Calculations on the Mg-Y-Co compound MgYCo4 (F-43m) with PBEsol yield a volume per atom of 13.8 Å³ per atom.

Calculations on the magnesium zinc sulfide MgZn4S5 (I-4m2) with HSE06 yield a computed lowest direct bandgap of 3.529 eV and a hole conductivity effective mass (directional harmonic mean) of 0.479 m₀.